ScCu (Pnma) was studied in r2SCAN, where its mean formation energy of a set of vacancies equals 1.54 eV.
SrLa2Bi3 (P-3m1) was studied in r2SCAN+rVV10, where its mean formation energy of a set of vacancies equals 2.16 eV.
Within r2SCAN, SrY₃Zn₂Si₂Sb₂ (R3̄m) is found to have a mean formation energy of a set of vacancies of 1.68 eV.
LiTiPt₂ (Fm3̄m) was studied in PBEsol, where its mean formation energy of a set of vacancies equals 1.22 eV.
Within r2SCAN+rVV10, Pt₃AuSb₈ (R3̄) is found to have a mean formation energy of a set of vacancies of 1.87 eV.
Sc2HfFe5Co (P-3m1) was studied in r2SCAN, where its mean formation energy of a set of vacancies equals 2.83 eV.
Ti₃WAl₂ (P3̄m1) was studied in r2SCAN, where its mean formation energy of a set of vacancies equals 2.28 eV.
Within r2SCAN, ThIr₂ (Fd3̄m) is found to have a mean formation energy of a set of vacancies of 1.23 eV.
B2 TiCo (Pm3̄m) was studied in r2SCAN, where its mean formation energy of a set of vacancies equals 2.01 eV.
Nb₄Fe₆AlSi (P3̄m1) was studied in r2SCAN, where its mean formation energy of a set of vacancies equals 2.65 eV.
Ti₅Si (R32) was studied in r2SCAN, where its mean formation energy of a set of vacancies equals 2.06 eV.
ScPtAl (P6̄2m) was studied in r2SCAN, where its mean formation energy of a set of vacancies equals 1.67 eV.
Within r2SCAN, HfZr3Mn4Si4 (Pm) is found to have a mean formation energy of a set of vacancies of 2.68 eV.
CrB-type calcium monosilicide was studied in r2SCAN, where its mean formation energy of a set of vacancies equals 1.43 eV.
Within r2SCAN, Sc₂Fe₃Co (Cmcm) is found to have a mean formation energy of a set of vacancies of 2.79 eV.
Within r2SCAN, MnFe₃Co₄ (R3̄m) is found to have a mean formation energy of a set of vacancies of 2.18 eV.
Nb₂Si (Fddd) was studied in r2SCAN, where its mean formation energy of a set of vacancies equals 2.83 eV.
Nb₂Ni₃Si (P2₁/m) was studied in r2SCAN, where its mean formation energy of a set of vacancies equals 1.97 eV.
CaNiSi₂ (Cmcm) was studied in r2SCAN+rVV10, where its mean formation energy of a set of vacancies equals 1.70 eV.
Within r2SCAN, Hf3GaSi2 (Cmcm) is found to have a mean formation energy of a set of vacancies of 2.49 eV.
Within r2SCAN, ZrTaBe2Si2 (P-3m1) is found to have a mean formation energy of a set of vacancies of 0.47 eV.
Within r2SCAN, MnFeCo₂ (P4/mmm) is found to have a mean formation energy of a set of vacancies of 2.31 eV.
Mn2Co (I4/mmm) was studied in r2SCAN, where its mean formation energy of a set of vacancies equals 2.20 eV.
Within r2SCAN, Ti3TaAl8 (Imm2) is found to have a mean formation energy of a set of vacancies of 1.28 eV.
Within r2SCAN, Zr₃NbMoMnGe₃ (Immm) is found to have a mean formation energy of a set of vacancies of 2.54 eV.
Within r2SCAN, Fe3Al8 (C2/c) is found to have a mean formation energy of a set of vacancies of 1.30 eV.
ScCu₄Zn (F4̄3m) was studied in r2SCAN, where its mean formation energy of a set of vacancies equals 1.30 eV.
Y2GaSn (P21/m) was studied in r2SCAN, where its mean formation energy of a set of vacancies equals 2.14 eV.
SrLa₃Si₄ (Imm2) was studied in r2SCAN+rVV10, where its mean formation energy of a set of vacancies equals 1.70 eV.
Within r2SCAN, Zr₃CoAl₅ (P3̄m1) is found to have a mean formation energy of a set of vacancies of 2.02 eV.
ScTi₂W₂NiCu₃ (I4mm) was studied in r2SCAN, where its mean formation energy of a set of vacancies equals 1.61 eV.
Within r2SCAN, L21 Co₂TiAl is found to have a mean formation energy of a set of vacancies of 1.99 eV.